Simulation summary

monoclinic ordered Cs0.5Rb0.5KAuSb (Pm) / N12-SX / calculated energy gap 1.50 eV